{"compound": "step in which adsorbed Ir(CH2CHCH2)3 and adsorbed O react to give adsorbed Ir(CH2CHCH2)2 and adsorbed CH2CH(CH2)O on Ir(100)", "method": "RPBE//rev-vdW-DF2", "remark": "only an estimate, as no saddle converged", "barrier height from the separately adsorbed reactants [eV]": 0.20}
{"compound": "elementary step Al(CH3CH(CH2)CH3)2* + ZrF4* → Al(CH3CH(CH2)CH3)2F* + ZrF3* over the Al-terminated D023 ZrAl3(110) slab", "method": "optB88-vdW//rev-vdW-DF2", "remark": "the same calculation in rev-vdW-DF2 missed its lab check; the saddle has no imaginary mode on a rigid slab", "barrier height from the separately adsorbed reactants [eV]": 0.89}